DFT results

Crystal & Symmetry & Theory & Energy of mixing from LiH and NaH in the Fm-3m structure [meV/atom] \\
\hline
ordered Na0.5Li0.5H & P4/mmm, tetragonal & r2SCAN & 58.80 \\